DFT results

formula; space group; case; method; remark; result
a-HfO2 slab with 6.7 surface OH per nm²; -; "reaction MoCl5 → MoCl4* + Cl* at a full inhibitor layer of 3-hexyne (bound by hexyne + H* → C6H11*; 2.5 per nm²), 1.19 nm² cell"; optB88-vdW//r²SCAN+rVV10; "not checked against measurements; an unconfirmed saddle; includes a rearrangement of the surface; one patch of a glass that a learned potential made; the adsorbed precursor is ionized, so this holds only at about one per cell"; activation barrier (from the adsorbed state) 1.00 eV
methylated amorphous SiO2 with 2.8 Si-CH3/nm² and 1.4 OH/nm² (model of SiOCH); -; inhibitor layer of (dimethylamino)trimethylsilane (bound by SiMe3(NMe2) + H* → SiC3H9* + C2H7N), 1.45 nm² cell; r²SCAN+rVV10; "this method missed its lab check on layers' densities and losses; another form might fill its gaps; one patch of a glass that a learned potential made; the slab may have a lower form"; "reaction energy per added molecule (from 0 to 0.7 per nm²) -1.00 eV; reaction energy per added molecule (from 0.7 to 1.4 per nm²) 0.22 eV"
splitting of W(CH2)(CH3)* into W(CH3)* and CH2* on the tetragonal WSi2(112) surface with silicon as the outermost layer; -; -; rev-vdW-DF2; this method missed its lab check; activation barrier from the adsorbed reactant 1.22 eV
freestanding (11-20)-oriented film of wurtzite GaN (P63mc, 10 cation layers thick); -; with 1 HF taken up on each face per 29 Å² cell; PBEsol on r²SCAN+rVV10 geometries; "not checked against measurements; sensitive to the arrangement of H"; magnitude of the difference between its faces' vacuum levels 0.00 eV
one Ru atom on a free-standing 1H-MoSe2 sheet missing one complete MoSe_6 trigonal prism; -; where it lands, in a periodic sheet of 74 atoms; r²SCAN+rVV10; -; "highest filled level relative to the vacuum (on the atom's side) -5.34 eV; lowest empty level relative to the vacuum (on the atom's side) -5.03 eV"
reaction Al(Me-amd)(CH3)* → Al(Me-amd)* + CH3* on Co(0001); -; Me-amd: N,N'-dimethylacetamidinate; harmonic transition-state theory on rev-vdW-DF2; this method missed its lab check on barriers; "log10 of the forward rate constant in s⁻¹ (200 °C) -4.6; log10 of the forward rate constant in s⁻¹ (300 °C) -2.1; log10 of the forward rate constant in s⁻¹ (400 °C) -0.3; log10 of the backward rate constant in s⁻¹ (300 °C, per site at unit coverages) -3.8"
a regular Si-Si bond near the interface of SiO2 on Si(001); -; 0.2 Å into the amorphous SiO2 from interface 2, total charge 0, reaction: Si-Si + HF → Si-F + H-Si; r²SCAN+rVV10 + transition-state theory with a kT/h prefactor; "one path at one site in one model; not checked against measurements"; "log10 of the zero-point-corrected forward rate per second (at 125 °C) 3.9; log10 of the zero-point-corrected forward rate per second (at 400 °C) 7.8; log10 of the zero-point-corrected reverse rate per second (at 125 °C) -12.6; log10 of the zero-point-corrected reverse rate per second (at 400 °C) -1.9"
CH3C adsorbed on Al-terminated Al3Ti(110); -; -; optB88-vdW//rev-vdW-DF2; the same calculation in rev-vdW-DF2 missed its lab check; formation energy (against CH4(g) and H2(g)) 1.82 eV
a-InGaZnO (In:Ga:Zn = 10:1:1); -; nearest metal to an H on metal at an O vacancy holding one H (charge +1); r²SCAN ΔSCF; "not checked against measurements; a learned potential made the glass"; scatter (1σ) of the core-level In 3d binding-energy shift (over 11 sites where that is In) 0.18 eV
an extra Zn atom in organosilicate glass (SiCOH) with two methyl groups to three Si; -; charge 0, mean over cells; r2SCAN; the glass is a bond-switching model; "Bader charge of Zn (at the transition state of migration) 0.25 e; net spin moment (at the transition state of migration) 0 μB; distance from Zn to its nearest atom (at the transition state of migration) 2.34 Å; strain energy of the glass (at the transition state of migration) 1.33 eV"
OsSi; Pm-3m; randomly placed Si atoms on Os sites, 6.1 per 100 lattice sites, or 12% of the Os sites; PBEsol; many defects may have changed form on relaxing; "shortest distance from Os to the nearest Os 2.84 Å; shortest distance from Os to the nearest Si 2.32 Å; shortest distance from Si to the nearest Si 2.21 Å"
Cp/Mo(111); -; 1.55 nm² cell; optB88-vdW//rev-vdW-DF2; "not checked against measurements; at best metastable in rev-vdW-DF2; a forced packing, past saturation"; mean formation energy per adsorbate (5.8 per nm², against CH4(g) and H2(g)) 5.27 eV
4H-SiC; P63mc; Mg on Si's site next to interstitial H, 4H polytype, charge 0, spin 1/2, on the quasi-cubic site of Si, about C1 symmetry, nucleus: Mg with 1 H at 1.75 Å and 5 C at 2.00 to 2.60 Å, part of the defect, 2.07 Å from the atom with the most spin; DD-PBE0 on HSE06 geometries; the sign means little, as η is near 1; quadrupole coupling eQVzz/h of ²⁵Mg -21.8 MHz
Pb2ZrTiO6 (lead zirconium titanium oxide); R3m, #160; aluminum on the zirconium site; HSE06; "a further charge may be stable; not checked against measurements"; "highest stable charge 3 e; lowest stable charge -1 e"
clean C54-TiSi2(001) surface; -; "reaction MoCl5 → MoCl4* + Cl* at a full inhibitor layer of aniline (bound by aniline → C6H6N* + H*; 4.5 per nm²), less one molecule per cell,, 1.57 nm² cell, gas at 10 Pa"; transition-state theory on optB88-vdW//r²SCAN+rVV10; "not checked against measurements; from a constrained structure, not a true saddle; its electronic state is in doubt; the inhibitors move aside, over an unknown barrier; the slab has a lower form; with estimated vibrations"; log10 of the reverse rate constant in s⁻¹ (400 °C) 10.4
reaction SiH3N(CH3)2* → SiH2N(CH3)2* + H* on Ni-terminated δ-Ni2Si(100) (axes b < a < c) precovered with 1.3 iPr-amd per nm²; -; 1.57 nm² cell, iPr-amd: N,N'-diisopropylacetamidinate; optB88-vdW//rev-vdW-DF2; "the same calculation in rev-vdW-DF2 missed its lab check on clean surfaces' barriers; the surface itself rearranges; the layer rearranges into a higher form than its reference, and a lower one may exist"; activation barrier from the adsorbed reactant 0.33 eV
the reaction CH3NH2* → CH3NH* + H* on Si-terminated HfSi(210) (axes b < c < a); -; -; harmonic transition-state theory on r²SCAN+rVV10//rev-vdW-DF2; the same calculation in rev-vdW-DF2 missed its lab check on barriers; "log10 of the forward rate constant in s⁻¹ (200 °C) 1.9; log10 of the forward rate constant in s⁻¹ (300 °C) 3.8; log10 of the forward rate constant in s⁻¹ (400 °C) 5.1; log10 of the backward rate constant in s⁻¹ (300 °C, per site at unit coverages) 7.1; log10 of the reaction probability per collision from the gas (300 °C) -0.1"
H-terminated Si(100)-(2×1) (initially one H per dimer atom) with 6.8 H atoms per nm² replaced by Cl; -; recoil ejection of SiCl from the surface, kick along the outward normal to the group SiCl as a whole, which has 3 Si-Si bonds to the surface and whose Si lies 1.94 Å below the highest atom, 1.18 nm² cell at 0 K; r2SCAN; on a coarse k-mesh that may miss the band edges; calculated band gap of the slab (before the kick) 1.53 eV
bixbyite In2O3; Ia-3, #206; hydrogen at an interstitial site next to nitrogen on the oxygen site, charge 0; r2SCAN; -; "Bader charge of In (mean over 2 atoms 2.2 Å from the defect's centre) 1.88 e; Bader charge of In (one atom 2.3 Å from the defect's centre) 1.88 e; Bader charge of O (one atom 2.4 Å from the defect's centre) -1.30 e; Bader charge of O (one atom 2.7 Å from the defect's centre) -1.29 e; Bader charge of O (mean over 2 atoms 2.8 Å from the defect's centre) -1.29 e; Bader charge of In (one atom 3.0 Å from the defect's centre) 1.93 e"
gas-phase dissociative ionization e⁻ + MoCp(CO)3 → MoCp(CO)2 + CO⁺ + 2 e⁻; -; -; ωB97M-V//ωB97X-D3(BJ); not checked against measurements; thermochemical threshold energy at 0 K 16.15 eV
Hf2Si2O5N2 with an amorphous structure; -; reaction Hf-N + HF → Hf-F + H-N of one molecule with one Hf-N bond, lowest found in a search over such bonds; PBE0-D3(BJ) on r²SCAN+rVV10 geometries; "the same calculation in r2SCAN+rVV10 missed its lab check on reaction energies; a learned potential made the glass; the search is unsure in glasses with a metal; the attacked bond doesn't fully break"; reaction energy (from the free gas and the empty glass, negative if favourable) -1.95 eV
reaction HCl* + O* → OH* + Cl* on Ir(111); -; -; harmonic transition-state theory on RPBE//rev-vdW-DF2; -; "log10 of the forward rate constant in s⁻¹ (200 °C, per site at unit coverages) 10.0; log10 of the forward rate constant in s⁻¹ (300 °C, per site at unit coverages) 10.2; log10 of the forward rate constant in s⁻¹ (400 °C, per site at unit coverages) 10.3; log10 of the backward rate constant in s⁻¹ (300 °C, per site at unit coverages) 5.9"
RuAl intermetallic; Pm-3m, #221; random distribution of interstitial carbon, 11.8 per 100 lattice sites, atoms at rest, averaged over directions; PBEsol + Kubo-Greenwood; not checked against measurements; "residual resistivity 84.7 μΩ cm; residual resistivity per defect concentration 7.2 μΩ cm per % of sites"
1L-MoSSe on 1L-WSe2 (AbA/CaC, S-Mo-Se bottom to top); -; sites lettered from the bottom, anions in capitals, strained to a common lattice; HSE06-D3(BJ) on r²SCAN+rVV10 geometries; "not checked against measurements; sensitive to the layer spacing, which this method didn't relax"; energy relative to AbA BcB stacking 11.81 meV per unit cell